Crystal & Space group & System & Theory & Result \\
\hline
ordered TiSbTe0.5Se0.5 & Imm2 & - & SCAN+rVV10 & calculated band gap 0.00 eV \\
MnTl2Cl2Br4 & I4/mmm & neutral Br vacancy (VBr), pure-element reservoirs, 36-atom supercell & SevenNet-l3i5 (machine-learned potential) & defect formation energy 0.32 eV \\
ordered Sc0.25In0.375Ga0.375N & P3m1 & - & r²SCAN+D3(BJ)-ATM & calculated largest E_g near the Fermi energy 0.934 eV; calculated highest occupied to lowest unoccupied eigenvalue gap 0.934 eV \\
Nb4C2SiGe & P-6m2 & (11-20) surface, 8.0 Å film & r²SCAN+D3(BJ) & surface energy 2.86 J/m^2 \\